formula & system & theory & remark & shortest C–Ru distance between the molecule and the surface (C in the molecule, Ru in the surface) [Å] & shortest Cu–Ru distance between the molecule and the surface (Cu in the molecule, Ru in the surface) [Å] & shortest O–Ru distance between the molecule and the surface (O in the molecule, Ru in the surface) [Å] & maximum Cu-O bond elongation upon adsorption [%] & net charge of the adsorbed molecule by Bader charge analysis [e] \\
\hline
bare Ru(0001) & bis(hexafluoroacetylacetonato)copper adsorbed, 1.57 nm² cell & r²SCAN+rVV10 & crowded by its periodic images; the adsorbed molecule has a nearly broken bond & 2.13 & 2.64 & 2.18 & 25 & -2.37 \\